DFT results

With rVV10, we obtain for SiS2F5 (space group C2/m) a density of states within about 0.2 eV of the Fermi level of 0.176 states/eV per atom. With DFT-LDA, we obtain for SiGe4C (space group P3m1) a density of states within about 0.2 eV of the Fermi level of 0.101 states/eV per atom, a shear modulus (Hill average) of 63.42 GPa, a Young's modulus (Hill average) of 155.9 GPa, an elastic constant C11 of 175.0 GPa, an elastic constant C12 of 57.04 GPa and an elastic constant C13 of 42.87 GPa. With rMS-RPBEl, we obtain for Zr4TiZn (space group #123) a density of states within about 0.2 eV of the Fermi level of 1.233 states/eV per atom. Calculations on Ga2NSb (space group #26) (-1.2% strain applied along the [100] axis) with HISS yield a density of states within about 0.2 eV of the Fermi level of 0.107 states/eV per atom, an energy relative to the unstrained cell of 1.113 meV/atom and a uniaxial stress, positive in tension of -1.529 GPa. Calculations on TiCuAl (space group #74) with DFT (PBEsol) yield a density of states within about 0.2 eV of the Fermi level of 0.828 states/eV per atom, a spin polarisation near the Fermi level of -16.96 %, a shear modulus (Hill average) of 84.15 GPa, a Young's modulus (Hill average) of 209.0 GPa, a largest spin moment on one atom of 0.706 μB and a Poisson's ratio (Hill average) of 0.242. With DFT (PBEsol), we obtain for NbW4Mo (space group #12) (+1.5% strain applied along the [010] axis) a density of states within about 0.2 eV of the Fermi level of 0.404 states/eV per atom, an energy relative to the unstrained cell of 3.722 meV/atom and a uniaxial stress, positive in tension of 4.986 GPa. Calculations on HgAuBi2As2 (space group #6) with r2SCAN meta-GGA (remark: doubtful: this method may have relaxed the cell to another structure than the given one) yield a density of states within about 0.2 eV of the Fermi level of 0.329 states/eV per atom. Calculations on YCuAl2 (space group #63) with DFT (PBEsol) yield a density of states within about 0.2 eV of the Fermi level of 0.393 states/eV per atom, a shear modulus (Hill average) of 54.58 GPa, a Young's modulus (Hill average) of 136.7 GPa, a Poisson's ratio (Hill average) of 0.252, a longitudinal speed of sound in a polycrystal of 5.832 km/s and a transverse speed of sound in a polycrystal of 3.357 km/s. With DFT (PBEsol), we obtain for LaIrSiC (space group #129) a density of states within about 0.2 eV of the Fermi level of 0.185 states/eV per atom, a shear modulus (Hill average) of 77.11 GPa, a Young's modulus (Hill average) of 198.5 GPa, an elastic constant C11 of 241.8 GPa, an elastic constant C12 of 112.9 GPa and an elastic constant C13 of 106.2 GPa. With DFT (PBEsol), we obtain for Mg6AgSn (space group #123) (fixed Mg6InSn cell) a density of states within about 0.2 eV of the Fermi level of 0.371 states/eV per atom. Calculations on B5N4Sb (space group Imm2) with HSE06 hybrid DFT yield a density of states within about 0.2 eV of the Fermi level of 0.117 states/eV per atom. Calculations on CoGaGe (space group #216) with HSE06 hybrid DFT yield a density of states within about 0.2 eV of the Fermi level of 0.420 states/eV per atom and a mean Fermi velocity of 9.186 10⁵ m/s. With optB86b-vdW, we obtain for V5Ag (space group #65) a density of states within about 0.2 eV of the Fermi level of 0.963 states/eV per atom. With r2SCAN meta-GGA, we obtain for Ti2Pt2NiCuAl2 (space group #115) ([001] axis strained by -3%, remaining dimensions unchanged) a density of states within about 0.2 eV of the Fermi level of 0.576 states/eV per atom, an energy relative to the unstrained cell of 8.482 meV/atom and a uniaxial stress, positive in tension of -6.643 GPa. With r2SCAN meta-GGA, we obtain for V3Au5 (space group Amm2) (on the lattice of V3Ir5) (remark: doubtful) a density of states within about 0.2 eV of the Fermi level of 0.635 states/eV per atom, a spin polarisation near the Fermi level of 31.77 % and a largest spin moment on one atom of 1.872 μB. With r²SCAN+SOC, we obtain for InGaAsSb (space group #99) (+0.75% isotropic strain within the (001) plane) a density of states within about 0.2 eV of the Fermi level of 0.344 states/eV per atom, a mean Fermi velocity of 8.302 10⁵ m/s, an energy relative to the unstrained cell of 0.874 meV/atom and a mean in-plane stress, positive in tension of 0.760 GPa. Calculations on NbVS3Te (space group #156) with MS-B86bl yield a density of states within about 0.2 eV of the Fermi level of 0.535 states/eV per atom, a spin polarisation near the Fermi level of 2.86 % and a largest spin moment on one atom of 0.972 μB. With rev-vdW-DF2, we obtain for V2TaSn (space group Cmcm) (-2.25% biaxial strain in the (001) plane, other dimensions held) a density of states within about 0.2 eV of the Fermi level of 0.871 states/eV per atom. Calculations on BaMnSnSb (space group #63) with r2SCAN meta-GGA yield a density of states within about 0.2 eV of the Fermi level of 0.476 states/eV per atom, a spin polarisation near the Fermi level of -21.39 % and a largest spin moment on one atom of 4.216 μB. Calculations on MgHfZnGa (space group Pmmm) with DFT (PBEsol) yield a density of states within about 0.2 eV of the Fermi level of 0.337 states/eV per atom and a mean Fermi velocity of 6.303 10⁵ m/s. With DFT (PBEsol), we obtain for GeNb2SiSb2 (space group #115) a density of states within about 0.2 eV of the Fermi level of 0.202 states/eV per atom, a shear modulus (Hill average) of 101.7 GPa, a Young's modulus (Hill average) of 246.3 GPa, an elastic constant C11 of 251.4 GPa, an elastic constant C12 of 90.65 GPa and an elastic constant C13 of 80.18 GPa. Calculations on Ta2Co3Cu (space group #166) with WC yield a density of states within about 0.2 eV of the Fermi level of 1.058 states/eV per atom. Calculations on HfTaTi2N4 (space group Pmmm) with HSE06 hybrid DFT yield a density of states within about 0.2 eV of the Fermi level of 0.350 states/eV per atom. Calculations on La2Ge2Te (space group R-3m) with HSEsol+SOC yield a density of states within about 0.2 eV of the Fermi level of 0.285 states/eV per atom. Calculations on Zr2NbC2N (space group I4/mmm) with HISS yield a density of states within about 0.2 eV of the Fermi level of 0.222 states/eV per atom. With rSCAN, we obtain for Ti4GeSiC2 (space group P-6m2) a density of states within about 0.2 eV of the Fermi level of 0.380 states/eV per atom. Calculations on AuCu2SbS4 (space group I-42m) (+2% uniaxial strain along [001]) with PBEsol+D3(BJ) yield a density of states within about 0.2 eV of the Fermi level of 0.168 states/eV per atom. Calculations on VP4 (space group #12) with rSCAN yield a density of states within about 0.2 eV of the Fermi level of 0.387 states/eV per atom. Calculations on CaRhSi3 (space group I4mm) with r2SCAN meta-GGA yield a density of states within about 0.2 eV of the Fermi level of 0.366 states/eV per atom, a Drude plasma energy (mean over directions) of 4.483 eV, a Drude plasma energy (in the basal plane) of 4.303 eV, a Drude plasma energy (along c) of 4.823 eV, a resistivity times mean free path, ρλ (mean over directions) of 15.32 10⁻¹⁶ Ω m² and a resistivity times mean free path, ρλ (in the basal plane) of 16.27 10⁻¹⁶ Ω m². Calculations on MgYNi2Ga2 (space group P-3m1) with r2SCAN meta-GGA yield a density of states within about 0.2 eV of the Fermi level of 0.583 states/eV per atom, a Drude plasma energy (mean over directions) of 5.450 eV, a Drude plasma energy (in the basal plane) of 6.078 eV, a Drude plasma energy (along c) of 3.903 eV, a resistivity times mean free path, ρλ (mean over directions) of 10.10 10⁻¹⁶ Ω m² and a resistivity times mean free path, ρλ (in the basal plane) of 8.559 10⁻¹⁶ Ω m². Calculations on GeSi7C2 (space group #160) (-1% isotropic strain within the (0001) plane) with GFN1-xTB (tight binding) yield a density of states within about 0.2 eV of the Fermi level of 0.076 states/eV per atom, an energy relative to the unstrained cell of 2.251 meV/atom and a mean in-plane stress, positive in tension of -1.935 GPa. With r2SCAN meta-GGA, we obtain for LaFe2 (space group #227) a density of states within about 0.2 eV of the Fermi level of 0.981 states/eV per atom, a spin polarisation near the Fermi level of -57.71 % and a largest spin moment on one atom of 2.671 μB.